BaScO3 in Pm-3m, In substituting for Sc, 1 in 8
functional: HSE06
density of states within about 0.4 eV of the Fermi level: 0.736 states/eV per atom

hexagonal BaLaZn₄ in P6/mmm, no. 191, Ca_{Ba} center, 25% Ca-doped
functional: LDA
density of states within about 0.4 eV of the Fermi level: 0.758 states/eV per atom

D019 Fe3Ge in P63/mmc, (10-11) surface, 15.1 Å film
functional: WC
magnetic moment: 1.53 μB per atom

Nb5Se4 in I4/m, Ca substituting for Nb (12-fold site), 1 in 15
functional: r2SCAN+rVV10
density of states within about 0.4 eV of the Fermi level: 0.512 states/eV per atom

wolframite-type scandium orthotantalate, In_{Ta} center, 1/8 substitution
functional: TPSSh
calculated widest gap near the Fermi level: 3.569 eV
calculated gap between filled and empty levels: 1.322 eV
net spin moment of the cell: 2 μB
largest spin moment on one atom: 0.670 μB

Sc5PS4 in Immm, neutral S interstitial, 30-atom cell, from the pure elements
functional: LDA
remark: doubtful: it includes the strain energy of another functional's geometry
formation energy: 1.58 eV

CdCl2 in R-3m, sheet, 3 layers
functional: r2SCAN+D3(BJ)
ionization energy: 8.34 eV

(001) α-digallium tetrabromide surface, 5.0-Å-thick slab
functional: SOGGA
electron affinity: 3.21 eV

tetragonal HfRh₂Ga in I4/mmm, no. 139
functional: HSE06
density of states within about 0.4 eV of the Fermi level: 0.205 states/eV per atom

tetragonal DyAu₂Al₂ in P4/nmm, no. 129
functional: BLYP+U+SOC
density of states within about 0.2 eV of the Fermi level: 0.553 states/eV per atom
largest spin moment on one atom: 4.912 μB
largest orbital moment on one atom, in size: 1.841 μB

Ag3VSe4 in P-43m
functional: LDA
calculated band gap: 0.43 eV

trigonal KRuTeO₆ in P312, no. 149
functional: r²SCAN
remark: not the ground state
magnetic moment: 0.33 μB per atom